Simulation summary

Hf5TiIn6 (Immm); r2SCAN meta-GGA; average Bader volume of Hf: 18.5 Å^3; average Bader volume of Ti: 14.3 Å^3; average Bader volume of In: 24.2 Å^3